DFT results

| crystal | symmetry | case | method | result |
|---|---|---|---|---|
| ordered Cd₀.₈Hg₀.₂O | C2/m, No. 12 | N_O (next to 6 Cd), on 1 of 15 sublattice sites | r²SCAN+D3(BJ)-ATM | ΔE_sub 4.76 eV |
| (100)-oriented BaInAs surface | Pnma, No. 62 | d_slab = 7.8 Å | DFT (PBEsol) | work function 3.44 eV |